Task: estimate the PBEsol result for LaY (P-6m2) ((0001) plane strained biaxially by +3.6%) (remark: doubtful).
Answer: density of states within about 0.2 eV of the Fermi level 1.899 states/eV per atom and energy relative to the unstrained cell 16.29 meV/atom

Q: What does GFN1-xTB (tight binding) give for Ti (P6/mmm)?
A: The energy relative to the hcp structure is 153.9 meV/atom.

Q: What does PBEsol give for Mg2LaNi9 (R-3m)?
A: The density of states within about 0.4 eV of the Fermi level is 1.021 states/eV per atom and the largest spin moment on one atom is 0.257 μB.

Task: estimate the rSCAN result for Pb3P2As4Cl4 (P3m1) (under 4 GPa pressure) (remark: doubtful).
Answer: density of states within about 0.4 eV of the Fermi level 0.167 states/eV per atom